Computed values

ZnS/Hg0.125Zn0.875S on Hg0.125Zn0.875S(001)
functional: HSE06+SOC
conduction band offset ΔE<sub>c</sub> (positive if lower in ZnS): -0.430 eV
valence band offset ΔE<sub>v</sub> (positive if lower in Hg<sub>0.125</sub>Zn<sub>0.875</sub>S): -0.087 eV
calculated bandgap of ZnS: 3.286 eV
calculated bandgap of Hg<sub>0.125</sub>Zn<sub>0.875</sub>S: 2.769 eV

ZnS<sub>0.25</sub>Se<sub>0.5</sub>Te<sub>0.25</sub>/Hg<sub>0.3125</sub>Zn<sub>0.375</sub>Mg<sub>0.3125</sub>S<sub>0.6875</sub>Se<sub>0.3125</sub> heterostructure, (001) orientation, at the in-plane lattice constant of GaAs
functional: HSE06+SOC
conduction band offset ΔE<sub>c</sub> (positive if lower in ZnS<sub>0.25</sub>Se<sub>0.5</sub>Te<sub>0.25</sub>): -0.658 eV
valence band offset ΔE<sub>v</sub> (positive if lower in Hg<sub>0.3125</sub>Zn<sub>0.375</sub>Mg<sub>0.3125</sub>S<sub>0.6875</sub>Se<sub>0.3125</sub>): 0.722 eV
calculated bandgap of ZnS<sub>0.25</sub>Se<sub>0.5</sub>Te<sub>0.25</sub>: 1.961 eV
calculated bandgap of Hg<sub>0.3125</sub>Zn<sub>0.375</sub>Mg<sub>0.3125</sub>S<sub>0.6875</sub>Se<sub>0.3125</sub>: 2.025 eV

Cd<sub>x</sub>Mg<sub>1−x</sub>Se (x = 0.6875)/Cd<sub>x</sub>Mg<sub>1−x</sub>Se (x = 0.875) heterostructure, (001) orientation, at the in-plane lattice constant of GaSb
functional: HSE06+SOC
conduction band offset ΔE<sub>c</sub> (positive if lower in Cd<sub>0.6875</sub>Mg<sub>0.3125</sub>Se): -0.211 eV
valence band offset ΔE<sub>v</sub> (positive if lower in Cd<sub>0.875</sub>Mg<sub>0.125</sub>Se): -0.106 eV
calculated bandgap of Cd<sub>0.6875</sub>Mg<sub>0.3125</sub>Se: 1.921 eV
calculated bandgap of Cd<sub>0.875</sub>Mg<sub>0.125</sub>Se: 1.605 eV

In<sub>x</sub>Al<sub>1−x</sub>As (x = 0.5625)/InP heterostructure, (110) orientation, at the in-plane lattice constant of InP
functional: HSE06+SOC
conduction band offset ΔE<sub>c</sub> (positive if lower in In<sub>0.5625</sub>Al<sub>0.4375</sub>As): -0.157 eV
valence band offset ΔE<sub>v</sub> (positive if lower in InP): 0.242 eV
calculated bandgap of In<sub>0.5625</sub>Al<sub>0.4375</sub>As: 1.299 eV
calculated bandgap of InP: 1.384 eV

β-AlGaO<sub>3</sub>/β-(Al<sub>x</sub>Ga<sub>1−x</sub>)<sub>2</sub>O<sub>3</sub> (x = 0.125) heterostructure, (−201) orientation, at the in-plane lattice constant of β-Ga<sub>2</sub>O<sub>3</sub>
functional: a dielectric-dependent hybrid+SOC
conduction band offset ΔE<sub>c</sub> (positive if lower in β-AlGaO<sub>3</sub>): -0.660 eV
calculated bandgap of β-AlGaO<sub>3</sub>: 6.054 eV
calculated bandgap of β-Al<sub>0.25</sub>Ga<sub>1.75</sub>O<sub>3</sub>: 5.247 eV

CdS/Hg<sub>x</sub>Mg<sub>1−x</sub>S (x = 0.6875) heterostructure, (001) orientation, at the in-plane lattice constant of InP
functional: HSE06+SOC
conduction band offset ΔE<sub>c</sub> (positive if lower in CdS): -0.469 eV
valence band offset ΔE<sub>v</sub> (positive if lower in Hg<sub>0.6875</sub>Mg<sub>0.3125</sub>S): -0.324 eV
calculated bandgap of CdS: 2.092 eV
calculated bandgap of Hg<sub>0.6875</sub>Mg<sub>0.3125</sub>S: 1.300 eV

Al0.3125Ga0.6875As0.25P0.75/AlP on AlP(001)
functional: HSE06+SOC
conduction band offset ΔE<sub>c</sub> (positive if lower in Al<sub>0.3125</sub>Ga<sub>0.6875</sub>As<sub>0.25</sub>P<sub>0.75</sub>): -0.419 eV
valence band offset ΔE<sub>v</sub> (positive if lower in AlP): 0.620 eV
calculated bandgap of Al<sub>0.3125</sub>Ga<sub>0.6875</sub>As<sub>0.25</sub>P<sub>0.75</sub>: 2.048 eV
calculated bandgap of AlP: 2.250 eV

In<sub>0.0625</sub>Al<sub>0.3125</sub>Ga<sub>0.625</sub>Sb/GaSb heterostructure, (001) orientation, at the in-plane lattice constant of InAs
functional: HSE06+SOC
conduction band offset ΔE<sub>c</sub> (positive if lower in In<sub>0.0625</sub>Al<sub>0.3125</sub>Ga<sub>0.625</sub>Sb): -0.237 eV
valence band offset ΔE<sub>v</sub> (positive if lower in GaSb): -0.114 eV
calculated bandgap of In<sub>0.0625</sub>Al<sub>0.3125</sub>Ga<sub>0.625</sub>Sb: 0.961 eV
calculated bandgap of GaSb: 0.610 eV

Al<sub>x</sub>Ga<sub>1−x</sub>As (x = 0.1875)/In<sub>x</sub>Al<sub>1−x</sub>As (x = 0.5625) heterostructure, (001) orientation, at the in-plane lattice constant of In<sub>0.25</sub>Ga<sub>0.75</sub>As
functional: HSE06+SOC
conduction band offset ΔE<sub>c</sub> (positive if lower in Al<sub>0.1875</sub>Ga<sub>0.8125</sub>As): -0.035 eV
valence band offset ΔE<sub>v</sub> (positive if lower in In<sub>0.5625</sub>Al<sub>0.4375</sub>As): 0.100 eV
calculated bandgap of Al<sub>0.1875</sub>Ga<sub>0.8125</sub>As: 1.272 eV
calculated bandgap of In<sub>0.5625</sub>Al<sub>0.4375</sub>As: 1.337 eV

Si0.53125Ge0.34375Sn0.125/Ge on Ge(110)
functional: HSE06+SOC
conduction band offset ΔE<sub>c</sub> (positive if lower in Si<sub>0.53125</sub>Ge<sub>0.34375</sub>Sn<sub>0.125</sub>): 0.170 eV
valence band offset ΔE<sub>v</sub> (positive if lower in Ge): -0.240 eV
calculated bandgap of Si<sub>0.53125</sub>Ge<sub>0.34375</sub>Sn<sub>0.125</sub>: 0.786 eV
calculated bandgap of Ge: 0.716 eV

SrHf<sub>x</sub>Ti<sub>1−x</sub>O<sub>3</sub> (x = 0.5)/PbHfO<sub>3</sub> heterostructure, (001) orientation, at the in-plane lattice constant of PrScO<sub>3</sub>
functional: a dielectric-dependent hybrid+SOC
remark: this method failed a lab check: barrier for electrons
conduction band offset ΔE<sub>c</sub> (positive if lower in SrHf<sub>0.5</sub>Ti<sub>0.5</sub>O<sub>3</sub>): -0.246 eV

β-(Al<sub>x</sub>Ga<sub>1−x</sub>)<sub>2</sub>O<sub>3</sub> (x = 0.125)/β-Ga<sub>2</sub>O<sub>3</sub> heterostructure, (−201) orientation, at the in-plane lattice constant of β-Ga<sub>2</sub>O<sub>3</sub>
functional: a dielectric-dependent hybrid+SOC
conduction band offset ΔE<sub>c</sub> (positive if lower in β-Al<sub>0.25</sub>Ga<sub>1.75</sub>O<sub>3</sub>): -0.151 eV
calculated bandgap of β-Al<sub>0.25</sub>Ga<sub>1.75</sub>O<sub>3</sub>: 5.247 eV
calculated bandgap of β-Ga<sub>2</sub>O<sub>3</sub>: 5.050 eV

PbZr0.75Sn0.25O3/PbZrO3 on PbZr0.75Sn0.25O3(001)
functional: a dielectric-dependent hybrid+SOC
remark: this method failed a lab check: barrier for electrons
conduction band offset ΔE<sub>c</sub> (positive if lower in PbZr<sub>0.75</sub>Sn<sub>0.25</sub>O<sub>3</sub>): 0.102 eV

Si/Si<sub>1−x</sub>Sn<sub>x</sub> (x = 0.125) heterostructure, (001) orientation, at the in-plane lattice constant of Si<sub>0.75</sub>Ge<sub>0.25</sub>
functional: HSE06+SOC
conduction band offset ΔE<sub>c</sub> (positive if lower in Si): 0.124 eV
valence band offset ΔE<sub>v</sub> (positive if lower in Si<sub>0.875</sub>Sn<sub>0.125</sub>): -0.365 eV
calculated bandgap of Si: 0.961 eV
calculated bandgap of Si<sub>0.875</sub>Sn<sub>0.125</sub>: 0.721 eV

Hg<sub>0.25</sub>Mg<sub>0.75</sub>S<sub>0.4375</sub>Se<sub>0.5625</sub>/ZnS<sub>0.25</sub>Se<sub>0.4375</sub>Te<sub>0.3125</sub> heterostructure, (110) orientation, at the in-plane lattice constant of InP
functional: HSE06+SOC
conduction band offset ΔE<sub>c</sub> (positive if lower in Hg<sub>0.25</sub>Mg<sub>0.75</sub>S<sub>0.4375</sub>Se<sub>0.5625</sub>): 0.214 eV
valence band offset ΔE<sub>v</sub> (positive if lower in ZnS<sub>0.25</sub>Se<sub>0.4375</sub>Te<sub>0.3125</sub>): -1.054 eV
calculated bandgap of Hg<sub>0.25</sub>Mg<sub>0.75</sub>S<sub>0.4375</sub>Se<sub>0.5625</sub>: 2.412 eV
calculated bandgap of ZnS<sub>0.25</sub>Se<sub>0.4375</sub>Te<sub>0.3125</sub>: 1.572 eV

Al0.3125Ga0.6875Sb/In0.25Al0.75As0.375Sb0.625 on GaSb(001)
functional: HSE06+SOC
conduction band offset ΔE<sub>c</sub> (positive if lower in Al<sub>0.3125</sub>Ga<sub>0.6875</sub>Sb): 0.040 eV
valence band offset ΔE<sub>v</sub> (positive if lower in In<sub>0.25</sub>Al<sub>0.75</sub>As<sub>0.375</sub>Sb<sub>0.625</sub>): 0.375 eV
calculated bandgap of Al<sub>0.3125</sub>Ga<sub>0.6875</sub>Sb: 0.984 eV
calculated bandgap of In<sub>0.25</sub>Al<sub>0.75</sub>As<sub>0.375</sub>Sb<sub>0.625</sub>: 1.398 eV